First-principles data

* In2Al3N5 (R3m): PET-MAD-S 1.6+D3(BJ) (machine-learned potential) volume 12.3 Å³ per atom